Simulation summary

RhAl (CsCl prototype), Σ3 (111)[1-10] symmetric tilt grain boundary, Zn on Rh site, area per solute atom of 0.61 nm² by RPBE (remark: not checked against measurements; the solute relaxes over 1 Å off that site) → segregation energy from a substitutional site in bulk RhAl (negative if bound) (most stable site) -1.22 eV